Simulation summary

V_{C}–V_{Si} in 4H-SiC (4H polytype, charge 0, spin 1, on the hexagonal site of Si and the quasi-cubic site of C, about Cs symmetry, nucleus: C with 4 Si at 1.88 to 1.91 Å, 2.97 Å from the atom with the most spin, mean of 2 alike) was studied in r2SCAN on HSE06 geometries (remark: the ground state is unsure; in a test radical the isotropic part was over 25% off the all-electron value), where its A_iso(¹³C) equals 7.47 MHz and its dipolar part of the ¹³C hyperfine interaction, (A∥ − A_iso)/2 equals 1.65 MHz.